Simulation summary

compound & functional & remark & migration energy of the Ru–vacancy pair on Rh sites along [001] [eV] \\
\hline
grain boundary diffusion of Ru along the Σ5 (210)[001] symmetric tilt grain boundary in fcc Rh & GGA-PBEsol & the same calculation in r2SCAN missed its lab check; not relaxed in its magnetic state & 1.37 \\